First-principles data

Task: estimate the r2SCAN+rVV10 result for monoclinic Cu3ZnTi24Se48I [Pm].
Answer: energy of formation -1.21 eV per atom

Task: estimate the r2SCAN result for monoclinic Ni34PdPt4AuSnGe38B [Cm].
Answer: volume 13.8 Å³ per atom

Q: What does r2SCAN give for the (231) surface of Mg2RhBeB5 [Pbam] (remark: perhaps lowered by a distortion)?
A: The surface energy is 1.63 J/m².

Q: What does r2SCAN, with faces that a learned potential relaxed and DFT didn't give for hexagonal HfMo2O8 [P6_3/m]?
A: The formation energy of a 5 nm particle, from slabs that a learned potential relaxed and DFT didn't is -2.436 eV per atom.

Q: What does r2SCAN+U+rVV10 give for the (100) facet of orthorhombic Ti(OH)4 [Fdd2]?
A: The ionization potential is 7.43 eV.

Q: What does r2SCAN give for rhombohedral Sc2Ti12W4B4C17 [R-3m]?
A: The density is 6.95 g/cm³, the cohesive energy is 7.09 eV/atom and the states at Fermi level is 0.222 per eV per atom.

Task: estimate the r2SCAN result for orthorhombic Cs2As3 [Fddd].
Answer: volume 40.5 Å³ per atom

Q: What does HSE06 give for cubic Be5Si3P6Te2 [I-43m]?
A: The volume is 17.8 Å³ per atom.